Calculated properties

compound & space group & system & functional & remark & result \\
\hline
c-indium oxide & - & C incorporated on the O sublattice, μ_tot(q = +5) = 1 μB, μ_tot(q = +4) = 0 μB, q = +4 in a metastable atomic configuration & r2SCAN & it has rearranged away from the named sites; one charge is never the lowest (negative U); the same atoms are lower as another defect; an unsure charge correction; the host also self-traps holes; from an extrapolated curve; such barriers missed their lab check, and real ones can be far lower & hole capture barrier from Marcus theory (initial charge state +4) 0.01 eV \\
wurtzite beryllium oxide & P6₃mc & missing Be atom, total magnetic moment 1 μB for q = -1 and 0 μB for q = -2 & r2SCAN & the carrier changes its orbital on the way; such barriers missed their lab check, and real ones can be far lower & hole capture barrier from Marcus theory (initial charge state -2) 0.52 eV \\
zinc-blende SiGe & F-43m & Ir on Si's site, an ordered alloy, net spin 1 μB at charge 0 and 0 μB at charge -1 & DD-r2SCAN & the same atoms are lower as another defect; the spin is unsure; such barriers missed their lab check, and real ones can be far lower & Marcus barrier for electron capture in charge state 0 0.01 eV; hole capture barrier from Marcus theory (initial charge state -1) 0.72 eV \\
monoclinic hafnium oxide & P2₁/c & pair made of a H interstitial defect and Sn incorporated on the Hf sublattice, μ_tot(q = 0) = 1 μB, μ_tot(q = -1) = 0 μB, q = -1 in a metastable atomic configuration & DD-r2SCAN & one charge is never the lowest (negative U); the host also self-traps holes; such barriers missed their lab check, and real ones can be far lower & hole capture barrier from Marcus theory (initial charge state -1) 2.31 eV \\
wurtzite gallium nitride & P6₃mc & pair made of a missing Ga atom and Zn incorporated on the Ga sublattice, μ_tot(q = 0) = 2 μB, μ_tot(q = -1) = 3 μB, q = 0 in a metastable atomic configuration & HISS & the same atoms are lower as another defect; may be a broken-symmetry spin state; the spin is unsure; the carrier's state changes on the way, so the curve is extrapolated; the carrier changes its orbital on the way; such barriers missed their lab check, and real ones can be far lower & Marcus barrier for electron capture in charge state 0 1.15 eV \\
sapphire (alumina) & - & Pt interstitial defect, total magnetic moment 1 μB for q = +3 and 0 μB for q = +2 & HSE06 & the same atoms are lower as another defect; such barriers missed their lab check, and real ones can be far lower & Marcus barrier for electron capture in charge state +3 2.22 eV; ΔEb for hole capture, q = +2 (classical, from potential energy curves along the configuration coordinate) 0.28 eV; hole capture barrier from Marcus theory (initial charge state +2) 0.20 eV \\
germanium-I & - & S–vacancy pair, total magnetic moment 1 μB for q = -1 and 0 μB for q = -2 & HSE06 & less sure for a partly filled level; depends on the cell's size; such barriers missed their lab check, and real ones can be far lower & Marcus barrier for electron capture in charge state -1 0.35 eV; hole capture barrier from Marcus theory (initial charge state -2) 0.69 eV \\
c-silicon & - & pair made of an O interstitial defect and a substitutional In atom, total magnetic moment 1 μB for q = 0 and 0 μB for q = -1 & DD-r2SCAN & the pair isn't bound at some charges; one vibration describes it poorly; from an extrapolated curve; such barriers missed their lab check, and real ones can be far lower & Marcus barrier for electron capture in charge state 0 0.21 eV; ΔEb for hole capture, q = -1 (classical, from potential energy curves along the configuration coordinate) 0.05 eV; hole capture barrier from Marcus theory (initial charge state -1) 0.00 eV \\
BN & F-43m & B on N's site, net spin 1 μB at charge +1 and 2 μB at charge 0 & r2SCAN & the spin is unsure; such barriers missed their lab check, and real ones can be far lower & hole capture barrier from Marcus theory (initial charge state 0) 0.00 eV \\
monoclinic gallium oxide & - & Co incorporated on the Ga sublattice, on Ga bonded to 6 O at 2.00 Å on average, magnetization 2 μB per cell at charge 0 and 3 μB per cell at charge -1, not the lowest-energy form at charge 0 & DD-r2SCAN & a lower electronic state was found; the host also self-traps holes; such barriers missed their lab check, and real ones can be far lower & hole capture barrier from Marcus theory (initial charge state -1) 0.36 eV \\
hexagonal lanthanum oxide & - & N incorporated on the O sublattice, μ_tot(q = +7) = 0 μB, μ_tot(q = +6) = 1 μB, q = +6 in a metastable atomic configuration & HSE06 & it has rearranged away from the named sites; one charge is never the lowest (negative U); an unsure charge correction; the carrier changes its orbital on the way; such barriers missed their lab check, and real ones can be far lower & Marcus barrier for electron capture in charge state +7 0.03 eV \\
wurtzite ZnO & P63mc & Ag on Zn's site next to a vacancy of Zn, net spin 2 μB at charge +1 and 1 μB at charge 0 & DD-r2SCAN & the spin is unsure; the carrier changes its orbital on the way; such barriers missed their lab check, and real ones can be far lower & hole capture barrier from Marcus theory (initial charge state 0) 0.00 eV \\